Simulation summary

* 4H-SiC (P63mc), Cl on C's site next to a vacancy of Si, 4H polytype, charge +1, spin 1, on the hexagonal site of Si and the quasi-cubic site of C, about Cs symmetry: r²SCAN on HSE06 geometries net spin on all the C atoms 1.90 electrons, net spin on all the Cl atoms 0.02 electrons, net spin on all the Si atoms 0.08 electrons